[HSE] Ni2Pt2GeSi (space group P4mm): calculated band gap E_g = 0.00 eV
[r²SCAN] silver copper titanium sulfide (AgCu2TiS4) (space group I-42m): calculated band gap E_g = 0.00 eV
[r²SCAN] Ba2SrGa2Sn2 (space group Immm): calculated band gap E_g = 0.00 eV
[HSE] potassium plutonium bromide (KPuBr5) (space group C2/c): calculated band gap E_g = 1.96 eV
[r2SCAN+rVV10] Ba-In-Bi compound BaIn6Bi2 (space group P4/mmm): calculated band gap E_g = 0.00 eV
[HSE] C12H16N2O4 (space group P2_1/c): calculated band gap E_g = 4.37 eV
[HSE] BaSrH2Cl2 (space group P4mm): calculated band gap E_g = 4.87 eV
[HSE] copper cobalt sulfide (CuCoS4) (space group P2_1/c): calculated band gap E_g = 0.00 eV
[r²SCAN] IrAsO4 (space group I4_1md): calculated band gap E_g = 0.00 eV
[HSE] cesium copper manganese chloride (CsCuMnCl5) (space group C2/c): calculated band gap E_g = 1.37 eV
[HSE] lithium silver bromide (LiAgBr4) (space group C2/c): calculated band gap E_g = 1.14 eV
[r²SCAN] Li3Ca2TaS6 (space group C2/m): calculated band gap E_g = 1.69 eV